DFT results

According to r²SCAN+rVV10, amorphous P5Te49Se46 (remark: a learned potential made the glass; this method failed its lab check; its conductivities tend to be low) has a Allen-Feldman thermal conductivity at 300 K of 0.135 W/(m K) and a thermal diffusivity at 300 K of 0.111 mm²/s.
According to r²SCAN+rVV10, amorphous Ge42Sb24Se23Te11 (remark: a learned potential made the glass; this method failed its lab check; its conductivities tend to be low) has a Allen-Feldman thermal conductivity at 300 K of 0.174 W/(m K) and a thermal diffusivity at 300 K of 0.125 mm²/s.
At the r²SCAN+rVV10 level, glassy Se₅₈As₃₁Te₁₁ (remark: a learned potential made the glass; this method failed its lab check; its conductivities tend to be low) shows a Allen-Feldman thermal conductivity at 300 K of 0.144 W/(m K) and a thermal diffusivity at 300 K of 0.110 mm²/s.
According to r²SCAN+rVV10, glassy HfO₂-BaO (molar ratio 89:11) (remark: a learned potential made the glass; this method failed its lab check; its conductivities tend to be low) has a Allen-Feldman thermal conductivity at 300 K of 0.743 W/(m K) and a thermal diffusivity at 300 K of 0.313 mm²/s.
According to r²SCAN+rVV10, glassy Al₀.₅₈Si₀.₄₂O₁.₂₉N₀.₂₈ (remark: a learned potential made the glass; this method failed its lab check; its conductivities tend to be low) has a Allen-Feldman thermal conductivity at 300 K of 1.15 W/(m K) and a thermal diffusivity at 300 K of 0.537 mm²/s.
According to r²SCAN+rVV10, glassy HfO₂-MgO (molar ratio 94:6) (remark: a learned potential made the glass; this method failed its lab check; its conductivities tend to be low) has a Allen-Feldman thermal conductivity at 300 K of 0.841 W/(m K) and a thermal diffusivity at 300 K of 0.327 mm²/s.
At the r²SCAN+rVV10 level, glassy In₂O₃-SnO₂-Al₂O₃ (molar ratio 30.1:52.9:16.9) (remark: a learned potential made the glass; this method failed its lab check; its conductivities tend to be low) shows a Allen-Feldman thermal conductivity at 300 K of 0.790 W/(m K) and a thermal diffusivity at 300 K of 0.322 mm²/s.
According to r²SCAN+rVV10, glassy Se₅₇As₄₃ (remark: a learned potential made the glass; this method failed its lab check; its conductivities tend to be low) has a Allen-Feldman thermal conductivity at 300 K of 0.155 W/(m K) and a thermal diffusivity at 300 K of 0.114 mm²/s.
At the r²SCAN+rVV10 level, glassy Ga₂O₃/In₂O₃-doped ZnO (8.8 mol% Ga₂O₃ and 8.2 mol% In₂O₃) (remark: a learned potential made the glass; this method failed its lab check; its conductivities tend to be low) shows a Allen-Feldman thermal conductivity at 300 K of 0.760 W/(m K) and a thermal diffusivity at 300 K of 0.286 mm²/s.
At the r²SCAN+rVV10 level, glassy Te₄₀Se₃₈Sb₂₂ (remark: a learned potential made the glass; this method failed its lab check; its conductivities tend to be low) shows a Allen-Feldman thermal conductivity at 300 K of 0.156 W/(m K) and a thermal diffusivity at 300 K of 0.127 mm²/s.
According to r²SCAN+rVV10, amorphous Al54La46 oxynitride with 5% N (remark: a learned potential made the glass; this method failed its lab check; its conductivities tend to be low) has a Allen-Feldman thermal conductivity at 300 K of 0.764 W/(m K) and a thermal diffusivity at 300 K of 0.361 mm²/s.
At the r²SCAN+rVV10 level, amorphous Zr40La38Ba15Ge7 oxide (remark: a learned potential made the glass; this method failed its lab check; its conductivities tend to be low) shows a Allen-Feldman thermal conductivity at 300 K of 0.690 W/(m K) and a thermal diffusivity at 300 K of 0.323 mm²/s.